First-principles data

alpha-quartz SiO2 [P3221], Zn on Si's site, net spin 1 μB at charge -1 and 0 μB at charge -2; HSE06 hybrid DFT; transition level above valence band (-1/-2): 3.22 eV; transition level below conduction band (-1/-2): 4.60 eV
c-elemental silicon, pair made of Pt at a substitutional site and Al at a substitutional site, charge 0, spin 1/2, about C1 symmetry, nucleus: Al with 3 Si at 2.43 to 2.45 Å and 1 Pt at 2.44 Å, part of the defect, 3.86 Å from the atom with the most spin; HSE06 hybrid DFT (remark: the isotropic part lacks core polarization); isotropic ²⁷Al hyperfine coupling a: -15.1 MHz; axial ²⁷Al hyperfine coupling b (A∥ = a + 2b): -0.83 MHz